crystal  space group  system  functional  remark  result
Y/Mo co-doped tetragonal ZrO2 (P42/nmc) with 6.25% Y and 3.12% Mo on the cation sites  -  fully relaxed Zr29Y2MoO64 supercell, one special quasi-random structure  r2SCAN+rVV10  not checked against measurements  mean optical dielectric constant 5.10
interstitial H in amorphous In-Ga oxide (In:Ga = 1:5)  -  180-atom sample no. 4  DD-PBE0 + transition-state theory with r2SCAN prefactors  a learned potential made the glass; the activation energy is too high, to judge by measurements  log₁₀(D / cm² s⁻¹) in charge state +1 at 100 °C -19.2
Ta4N3  I4/mmm  interstitial C, most stable site, C next to 6 Ta, C taken from CH4 with release of H2  RPBE on rescaled r2SCAN geometries  not checked against measurements  E_sol (no ZPE) 1.07 eV; dissolution energy with r2SCAN zero-point correction 0.54 eV
amorphous InZnO_x (In/Zn = 2/1)  -  In atom (bonded to 5 O at 2.12 to 2.15 Å), no defects, quench #5  r2SCAN with semicore states  such values missed their lab check, which had only other elements; a learned potential made the glass  ¹¹⁵In NMR quadrupolar coupling parameter C_Q 158 MHz
single interstitial Ni atom in a-MgSiO3  -  charge q = 0, average of all cells  r²SCAN  a learned potential made the glass  Bader charge of Ni at the transition state of migration 0.11 e; total spin magnetic moment at the top of the migration barrier 0.0 Bohr magnetons; minimum Ni–neighbour separation at the saddle point of the migration path 1.89 Å; distortion energy of the amorphous matrix at the saddle point for migration 0.29 eV
α-cristobalite SiO2(101) with a single-silanol density of 4.9 nm⁻²  -  band of the bend of CH bonded to two C and Hf (the 5th highest in wavenumber of 6 such; 2 modes per cell) at the reacting site before the step O-Hf(C5H5)(NMe2)(OH)* + H2O → O-Hf(C5H5)(OH)2* + HNMe2 (earlier: HfCp(NMe2)3 binds at O-H and loses NMe2 as HNMe2, then H2O replaces the grafted group's NMe2 with OH, releasing HNMe2), slab model with a cell area of 1.6 nm²  r2SCAN+rVV10  not checked against measurements  integrated IR absorption intensity per cell, polarised along the surface normal 0.2 km/mol
A-lanthanum sesquioxide  -  Hf atom occupying a La lattice site neighboring a Zr atom occupying a La lattice site, charge +1, spin 1/2, about Cs symmetry, nucleus: O with 1 Zr at 2.07 Å and 3 La at 2.40 to 2.44 Å, 2.07 Å from the atom with the most spin, mean of 2 alike  DD-PBE0 on HSE06 geometries  this charge is never the stable one; the sign means little, as η is near 1  ¹⁷O quadrupole coupling constant -0.61 MHz
a shorted capacitor of polar (Pca21) Hf0.5Zr0.5O2 (001) between Mo(110) electrodes  -  8 cation planes thick, ordered alloy, bcc Mo strained to fit the film, abrupt single-domain model, polarization counted from cubic fluorite  r2SCAN+rVV10  this method missed its lab check; includes any change in the interface's bonding  change in electron Schottky barrier height on polarization reversal (P away from minus toward the electrode) 0.08 eV; effective screening length of the metal–ferroelectric interface 0.007 Å
bare (001) surface of monoclinic HfO2  -  surface Hf atom (bonded to 5 O and H; 0.8 Å below the adsorbate-free surface's top heavy atom; one of 2 alike) beside reacted trisilylamine (split into H8NSi3 (on Hf and O) and H (on Hf)), surface coverage 0.95 nm⁻²  PBEsol ΔSCF on r2SCAN+rVV10 geometries  its lab check passed, but had no case like this; the surface is metastable, as it has a lower form; other products may be lower; less sure for a transition metal in a compound  Hf 4f7/2 binding energy shift relative to the substrate peak 0.00 eV
Mo–(CH3)3CN bond scission step Mo((CH3)3CN)2(N(CH3)2)2* → Mo((CH3)3CN)(N(CH3)2)2* + (CH3)3CN* on an Mo(321) surface carrying 16.2 B atoms nm⁻²  -  periodic surface cell of 1.67 square nanometres  rev-vdW-DF2  this method missed its lab check on clean surfaces' barriers; an adsorbed state may be short-lived; the barrier may be far too high, as the path may not begin at the reactant's lowest pose; the surface itself rearranges; only an estimate, as no saddle converged  forward barrier E_a,fwd, referenced to the adsorbed reactant 0.75 eV
beta-Ga2O3  C2/m  Be on Ga's site next to In on Ga's site, charge +1, spin 1, on the Ga site with 4 O at a mean 1.84 Å and the Ga site with 6 O at a mean 2.00 Å, about C1 symmetry, nucleus: O with 1 Be at 1.73 Å and 2 Ga at 1.93 to 2.11 Å, 2.59 Å from the atom with the most spin  DD-PBE0 on HSE06 geometries  -  ¹⁷O isotropic hyperfine coupling constant -34.7 MHz; electron–nuclear dipolar coupling constant T for ¹⁷O (A∥ = A_iso + 2T) -57.6 MHz; ¹⁷O quadrupole coupling constant -10.0 MHz; integrated spin magnetization in the atom's Voronoi volume 0.740 electrons
BN  F-43m  C on B's site next to O on N's site, charge -1, spin 1/2, about Cs symmetry, nucleus: B with 4 N at 1.52 to 1.59 Å, 2.11 Å from the atom with the most spin, mean of 2 alike  r2SCAN on HSE06 geometries  in a test radical the isotropic part was over 25% off the all-electron value  a_iso(¹¹B) 10.8 MHz; ¹¹B anisotropic hyperfine constant b (A∥ = a + 2b) 0.94 MHz